Compound	Symmetry	System	Method	Result
Ba2Mg6Si2Ge	Cm	-	r²SCAN	average DOS within approximately ±0.4 eV of the Fermi level 0.359 states/eV per atom
Si<sub>3</sub>Nb<sub>4</sub>N<sub>7</sub>	R-3m, rhombohedral	at 6 GPa	GGA-PBEsol	average DOS within approximately ±0.4 eV of the Fermi level 0.386 states/eV per atom
ZnNiO<sub>2</sub>	R3m, rhombohedral	spins parallel	GGA-PBEsol	average DOS within approximately ±0.4 eV of the Fermi level 0.523 states/eV per atom; spin polarisation near the Fermi level -76.99 %; maximum local spin moment 1.521 μ_B
Ir<sub>2</sub>Bi<sub>5</sub>O<sub>12</sub>	C2/m, monoclinic	+0.75% shear strain between [001] and [010]	LDA	average DOS within approximately ±0.4 eV of the Fermi level 0.324 states/eV per atom